hydroxylated α-cristobalite SiO2(101) (single silanols, 4.9 OH/nm²), band of the antisymmetric deformation of CH3 bonded to C (mixed with the scissor of CH2 bonded to C and N; 4 modes per cell) at the reacting site after the step O-H* + SiMe3(NEt2) → O-SiMe2(NEt2)* + CH4, simulation cell of 1.6 nm² by rev-vdW-DF2 (remark: such values missed their lab check in r2SCAN+rVV10; the product may have lower forms) → intensity-weighted mean harmonic frequency 1437 cm⁻¹